First-principles data

Q: What does DFT-LDA give for the (1 0 0) face of Mg3PdIn in C2/m (slab thickness = 10.2 Å) (remark: doubtful: it includes the strain energy of another functional's geometry)?
A: The surface energy is 0.89 J/m².

Q: What does GGA-PBEsol give for a (110) film of Mg2Cr2O7 (about 15 Å thick (on the ordered crystal's own axes))?
A: The largest spin moment on one atom is 1.202 μB.

Q: What does PET-MAD-S 1.6 (machine-learned potential) give for the (1 1 0) face of CdPo in F-43m (slab thickness = 14.2 Å)?
A: The surface energy is 0.28 J/m².

Task: estimate the rev-vdW-DF2 result for an In_Mg center in Ca4MgAg in P4/mmm (25% In doping).
Answer: density of states within about 0.4 eV of the Fermi level 0.844 states/eV per atom

Q: What does r²SCAN give for tetragonal YNbO4 in I41/a?
A: The formation energy is -3.47 eV per atom.

Task: estimate the GGA-PBEsol result for ordered Mg0.5Zn0.5LaSn in Immm (remark: doubtful: it relaxed to a cell whose proportions differ from the given one's by over 8%).
Answer: transverse speed of sound in a polycrystal 2.344 km/s and elastic Debye temperature 259.8 K

Q: What does r²SCAN give for a neutral O_i center in ordered Mg0.5Zn0.5Sc in P4/mmm (relative to the pure elements, supercell of 32 atoms)?
A: The formation energy is -5.25 eV.

Task: estimate the GGA-PBEsol result for Fe3N2 in Pnma.
Answer: lowest optical phonon at the zone centre (negative if imaginary) 90.70 cm⁻¹

Q: What does r2SCAN+D3(BJ)-ATM give for the (1 0 0) face of RbK2PtO4 in I-4m2 (slab thickness = 12.7 Å) (remark: doubtful: it includes the strain energy of another functional's geometry)?
A: The surface energy is 0.66 J/m².

Task: estimate the r²SCAN result for Zr3Ni4Ge2Si2 in Immm.
Answer: formation energy -0.87 eV per atom

Task: estimate the PET-OMAD-S (machine-learned potential) result for trigonal K2SiH6.
Answer: formation energy -0.20 eV per atom

Task: estimate the GGA-PBEsol result for the (1 0 0) face of Sr2Pd2Ga in Immm (slab thickness = 4.3 Å).
Answer: density of states within about 0.2 eV of the Fermi level 0.525 states/eV per atom